{"compound": "trigonal Fe2Ti3Zr6Hf3Se4", "space_group": "P31m, No. 157", "system": "at 3 GPa", "method": "r2SCAN", "volumetric change [%]": -2.174}
{"compound": "cubic ZnCa3O", "space_group": "Pm-3m, No. 221", "system": "+2% isotropic strain within the (110) plane", "method": "r2SCAN", "DOS near EF (about ±0.2 eV) [states/eV per atom]": 0.550, "energy difference ΔE with respect to the unstrained lattice [meV per atom]": 5.847, "⟨σ∥⟩ (tension positive) [GPa]": 2.094}
{"compound": "orthorhombic-I ZrO2", "system": "-1.6% isotropic strain within the (001) plane", "method": "r2SCAN", "remark": "doubtful", "electron effective mass m* [m_0]": 1.38}
{"compound": "orthorhombic Zr2SeS", "space_group": "Ama2, No. 40", "method": "TM", "DOS near EF (about ±0.4 eV) [states/eV per atom]": 0.591}
{"compound": "cubic ZnN", "space_group": "F-43m, No. 216", "system": "in the CoN lattice", "method": "HSE06", "DOS near EF (about ±0.2 eV) [states/eV per atom]": 0.469, "avg. Fermi velocity vF [10⁵ m/s]": 7.368}
{"compound": "Hf3Co2Ag3", "space_group": "P-62m", "method": "SevenNet-0 (machine-learned potential)", "ΔEf [eV atom⁻¹]": -0.22}
{"compound": "K2Ga2As3", "space_group": "P21/c", "method": "HSE06", "electron effective mass m* [m_0]": 0.18}
{"compound": "BeAg2SiTe3S", "space_group": "P1", "method": "HSE06", "ρ [g/cm³]": 5.417, "average nearest-neighbor distance [angstrom]": 2.371, "cell length a [angstrom]": 6.035, "unit-cell edge length b [angstrom]": 6.211, "lattice parameter c [angstrom]": 6.870, "⟨dNN⟩ (Si site, 4-fold coordination) [angstrom]": 2.432}